HF adsorption complex on clean Ni(100), adsorbed as the whole molecule, 1.04 per square nanometre by r²SCAN+rVV10 → net Bader charge of the adsorbate -0.07 e, change in surface work function due to the adsorbate -0.03 eV, absolute Hirshfeld spin moment of the adsorbate 0.01 μB